Calculated properties

r²SCAN predicts that the Ti-Mo-Ni compound Ti$_2$Mo$_2$Ni (I4/mmm, tetragonal) has an average interband dielectric loss factor ε″ over the 800–2500 nm band of 53.

r²SCAN predicts that the Ba-Ga-Al compound BaGaAl (P4/nmm, tetragonal) has an average interband dielectric loss factor ε″ over the 800–2500 nm band of 19.

r²SCAN gives the Y-Hf-Ni-Al compound YHfNi$_2$Al$_4$ (Amm2, orthorhombic) an average interband dielectric loss factor ε″ over the 800–2500 nm band of 29.

r²SCAN predicts that AuZn (P2/m) has an average interband dielectric loss factor ε″ over the 800–2500 nm band of 12.

r²SCAN predicts that Mg$_4$Ir$_2$B$_3$ (magnesium iridium boride) (C2/m, monoclinic) has an average interband dielectric loss factor ε″ over the 800–2500 nm band of 17.

r²SCAN gives YIrAl4Ge2 (R-3m) an average interband dielectric loss factor ε″ over the 800–2500 nm band of 14.

r²SCAN gives Sc$_4$IrGe$_8$ (scandium iridium germanide) (Pmm2, orthorhombic) an average interband dielectric loss factor ε″ over the 800–2500 nm band of 48.

r²SCAN gives the Y-Pt-Ga compound Y$_3$Pt$_{12}$Ga (P4/mmm, tetragonal) an average interband dielectric loss factor ε″ over the 800–2500 nm band of 34.

r²SCAN gives ZrV$_3$C (zirconium vanadium carbide) (Pnma, orthorhombic) an average interband dielectric loss factor ε″ over the 800–2500 nm band of 41.

r²SCAN predicts that ScMg2Ru (P4mm) has an average interband dielectric loss factor ε″ over the 800–2500 nm band of 35.

r²SCAN gives the Sr-Au-Zn-Sn compound Sr$_2$Au$_6$ZnSn (C2/m, monoclinic) an average interband dielectric loss factor ε″ over the 800–2500 nm band of 41.

r²SCAN gives Ni3AuN (Pmmm, orthorhombic) an average interband dielectric loss factor ε″ over the 800–2500 nm band of 41.

r²SCAN gives Sc$_3$InO (scandium indium oxide) (Cmcm, orthorhombic) an average interband dielectric loss factor ε″ over the 800–2500 nm band of 23.

r²SCAN gives As$_3$PS$_3$Sc$_8$ (R$\bar{3}$m, rhombohedral) an average interband dielectric loss factor ε″ over the 800–2500 nm band of 17.

r²SCAN gives Sc$_2$NiZnC (scandium nickel zinc carbide) (P4/mmm, tetragonal) an average interband dielectric loss factor ε″ over the 800–2500 nm band of 20.

r²SCAN predicts that Zr4GeSb (P4/mcc) has an average interband dielectric loss factor ε″ over the 800–2500 nm band of 33.